Calculations on LaRu2P2 in I4/mmm with DFT-r2SCAN yield a free-carrier plasma frequency of 4.4 eV, an rms electron speed at EF of 0.49 ×10⁶ m/s, an ω_log of 14 meV, a ħω̄_2 of 21 meV, a product λ⟨ω²⟩ of electron-phonon coupling strength and mean-square phonon energy of 310 meV² and a phonon energy at which the cumulative electron-phonon coupling λ(ω) reaches half its total of 11 meV. Calculations on BaPdF₄ in I4/mcm with DFT-r2SCAN yield a phonon free energy Fph(50 K) of 42 meV per atom, a phonon free energy Fph(100 K) of 38 meV per atom, a phonon free energy Fph(200 K) of 21 meV per atom, a phonon free energy Fph(298 K) of -6 meV per atom, a phonon free energy Fph(600 K) of -128 meV per atom and a phonon free energy Fph(1000 K) of -348 meV per atom. Calculations on Nb₄V₂Si₅ in Ibam with DFT-r2SCAN yield a phonon free energy Fph(50 K) of 49 meV per atom, a phonon free energy Fph(100 K) of 47 meV per atom, a phonon free energy Fph(200 K) of 37 meV per atom, a phonon free energy Fph(298 K) of 18 meV per atom, a phonon free energy Fph(600 K) of -82 meV per atom and a phonon free energy Fph(1000 K) of -271 meV per atom. Calculations on Hf₃O₃N₂ in Cmc2₁ with DFT-r2SCAN yield a highest longitudinal piezoelectric constant e of 0.87 C m⁻², a max. longitudinal piezo coefficient d of 2.9 pC/N, a max. shear d coefficient of 2.6 pC/N, a magnitude of dh of 2.6 pC/N, an effective g33 along the optimum direction of 15.2 mV m/N and a maximum piezoelectric coupling k² for the thickness mode of 1.3 %. Calculations on Tl₂CS₃ in C2/c with r2SCAN+rVV10 yield an rms displacement of S along the a axis at 298 K of 0.191 Å, a b-axis RMS displacement of S at 298 K of 0.161 Å and an rms displacement of S along c at 298 K of 0.170 Å. Calculations on n-type conduction in Ba₃Lu₄O₉ in R3 with r2SCAN+SOC yield a peak thermoelectric power factor per relaxation time at 300 K for a thermopower magnitude of 100 μV/K or more of 4.1 ×10¹⁰ W/(m K² s). With r2SCAN+SOC, we obtain for n-type conduction in Al₄CO₄ in Cmc2₁ a Seebeck coefficient at 600 K and a carrier concentration of 1e+18 cm⁻³ of -465 uV/K, a Seebeck coefficient at 600 K and a carrier concentration of 1e+19 cm⁻³ of -270 uV/K and a Seebeck coefficient at 600 K and a carrier concentration of 1e+20 cm⁻³ of -104 uV/K. Calculations on ullmannite-type NiSbSe with DFT-r2SCAN yield a formation energy from the elements of -0.31 eV atom⁻¹. With DFT-r2SCAN, we obtain for GdCoSi in P4/nmm an average on-site force constant of Gd of 114 N/m, an average on-site force constant of Co of 191 N/m and an average on-site force constant of Si of 175 N/m. Calculations on SrCuScSe₂S in Cmcm with HSE06+SOC yield an undoped Seebeck coefficient α at 900 K (scattering rate ∝ DOS) of -358 uV/K. Calculations on langasite-type La₃Ga₅HfO₁₄ with DFT-r2SCAN yield a 1D u_rms(La) at 298 K of 0.080 Å, a 1D u_rms(Ga) at 298 K of 0.077 Å, a 1D u_rms(Hf) at 298 K of 0.070 Å and a 1D u_rms(O) at 298 K of 0.100 Å. Calculations on BaAu₂GeSe₃S in P1 with DFT-r2SCAN yield an index of refraction (polarization at polar angle 34° from z, azimuth −90° from x) of 2.497, an index of refraction (polarization at polar angle 57° from z, azimuth 99° from x) of 2.640 and an index of refraction (polarization at polar angle 86° from z, azimuth 6° from x) of 2.837.